DFT results

At the r2SCAN ΔSCF on r2SCAN+rVV10 geometries level, a C atom (bonded to H, 2 C and Ru; one of 4 alike) of intact adsorbed Ru(EtCp)2 on bare W(110) (coverage 0.88 per nm²) (remark: not checked against measurements; partly dissociated, with a bond stretched by over 18%; a charge-transfer final state, so the main line may lie higher) shows a core-level C 1s binding-energy shift (relative to C bonded to H, 2 C and Ru in gaseous Ru(EtCp)2, a mean over 4 such atoms, after adding the adsorbate-free surface's work function) of -0.31 eV and a final-state (screening) part of the C 1s shift (relative to C bonded to H, 2 C and Ru in gaseous Ru(EtCp)2, a mean over 4 such atoms, after adding the adsorbate-free surface's work function) of -2.03 eV.

At the HSE06 ΔSCF on r2SCAN+rVV10 geometries level, a C atom (in a molecule with no bond to the surface; bonded to 4 C) of intact adsorbed dicobalt hexacarbonyl tert-butylacetylene on (101) face of alpha-cristobalite SiO₂ carrying 4.9 hydroxyls per square nanometre as single silanols (coverage 0.61 × 10¹⁴ cm⁻²) (remark: not checked against measurements) shows a core-level C 1s binding-energy shift (relative to C bonded to 4 C in gaseous CCTBA) of -0.45 eV.

At the HSE06 ΔSCF on r2SCAN+rVV10 geometries level, a C atom (bonded to 2 H, C and Al, and to Hf of the surface) of intact adsorbed AlEt3 on amorphous HfO₂ with 6.7 F atoms/nm² (coverage 0.84 × 10¹⁴ cm⁻²) (remark: not checked against measurements; one small patch, and a learned potential made the glass; the surface is metastable, as it has a lower form) shows a core-level shift (CLS) of C 1s relative to carbon bonded to 2 H, one C and one Al in the free AlEt3 molecule of -0.14 eV.

At the PBEsol ΔSCF on r2SCAN+rVV10 geometries level, a C atom (bonded to 3 H and C; C-C 1.53 Å; one of 3 alike) of intact adsorbed SiH3(NiPr2) on clean (101̄0) surface of GaN (coverage 1.01 × 10¹⁴ cm⁻²) (remark: not checked against measurements; at best metastable, as a reacted form is lower) shows a C 1s BE shift (reference: C attached to C and 3 H in SiH₃(NiPr₂) vapor) of 0.15 eV.

At the PBEsol ΔSCF on r2SCAN+rVV10 geometries level, a C atom (in C8H13Pt; bonded to 3 C) of reacted Pt(MeCp)Me3 (split into C8H13Pt (on Ta) and CH3 (on Ta)) on bare (110)-oriented tantalum surface (coverage 0.81 × 10¹⁴ cm⁻²) (remark: not checked against measurements; other products may be lower) shows a core-level C 1s binding-energy shift (relative to C bonded to 3 C and Pt in gaseous Pt(MeCp)Me3, after adding the adsorbate-free surface's work function) of -1.54 eV.

According to HSE06 ΔSCF, a C atom (bonded to 3 Si at 1.80 to 1.82 Å; 1.9 Å from the defect's centre; 3.4 Å into the 4H-SiC from the interface at the C face (000-1) of 4H-SiC) at interstitial H (charge -1; 2.1 Å into the 4H-SiC from the interface at the C face (000-1) of 4H-SiC) in a stack of nitrided SiO₂ on the 4H-SiC{0001} faces (remark: atoms' shifts narrowly missed their lab check; one small model of the interface) has a C 1s BE shift vs. the same atom without the defect of -2.04 eV.

According to r2SCAN ΔSCF on r2SCAN+rVV10 geometries, a C atom (in C2H6Ga; bonded to 3 H and Ga; one of 2 alike) of the adsorbed product of the step O-H* + GaMe3 → O-GaMe2* + CH4 on hydroxylated monoclinic ZrO2(-111), with 2.3 terminal OH, 2.3 bridging OH and 2.3 H2O per nm² (coverage 0.75 per nm²) (remark: not checked against measurements; the product may have lower forms) has a C 1s BE shift relative to C coordinated to 3 H and one Ga in trimethylgallium (TMG) vapor of -1.32 eV, a ΔEIS(C 1s) vs. C bonded to 3 H and Ga in gaseous GaMe3 of -0.30 eV and a screening contribution to the C 1s CLS relative to gas-phase trimethylgallium (C bonded to 3 H and Ga) of -1.02 eV.

According to PBEsol ΔSCF on r2SCAN+rVV10 geometries, a C atom (bonded to 2 H, N and C; one of 2 alike) of intact adsorbed ethylenediamine on bare (111)-oriented copper surface (coverage 1.14 × 10¹⁴ cm⁻²) (remark: not checked against measurements; the hole is probably overscreened in this small cell) has a core-level C 1s binding-energy shift (relative to C bonded to 2 H, N and C in gaseous ethylenediamine, after adding the adsorbate-free surface's work function) of 0.22 eV.

At the HSE06 ΔSCF on r2SCAN+rVV10 geometries level, a C atom (in a molecule with no bond to the surface; bonded to 2 F and 2 C; one of 4 alike) of intact adsorbed octafluorocyclobutane on a-Al₂O₃ with OH coverage of 7.2 nm⁻² (coverage 0.90 × 10¹⁴ cm⁻²) (remark: not checked against measurements; one small patch, and a learned potential made the glass; the surface is metastable, as it has a lower form; a bond of the surface opens) shows a core-level C 1s binding-energy shift (relative to C bonded to 2 F and 2 C in gaseous C4F8) of -0.89 eV.

According to PBEsol ΔSCF on r2SCAN+rVV10 geometries, a C atom (in C4H13N2Si; bonded to 3 H and N; one of 4 alike) of the adsorbed product of the step O-H* + SiH(NMe2)3 → O-SiH(NMe2)2* + HNMe2 on hydroxylated bixbyite In2O3(111), with 3.4 bridging OH per nm² (coverage 0.56 per nm²) (remark: not checked against measurements; the product may have lower forms) has a C 1s CLS (ref.: C bonded to 3 H and N in SiH(NMe2)3 gas) of -1.04 eV.

According to PBEsol ΔSCF on r2SCAN geometries, the carbon-sulfur pair (C(N)–S(N)) in wurtzite AlN (charge 0, atom: C with 4 Al at 1.87 to 1.89 Å, part of the defect) (remark: such values missed their lab check) has a C 1s XPS chemical shift vs. C on the N site (q = -1) of 0.56 eV.

According to PBEsol ΔSCF on r2SCAN+rVV10 geometries, a C atom (bonded to 3 H and C; C-C 1.52 Å) of intact adsorbed ZnEt2 on bare β-Si3N4(10-10) (coverage 0.76 per nm²) (remark: not checked against measurements; at best metastable, as a reacted form is lower) has a C 1s chemical shift with respect to C bonded to 3 H and C in diethylzinc vapor of -0.50 eV.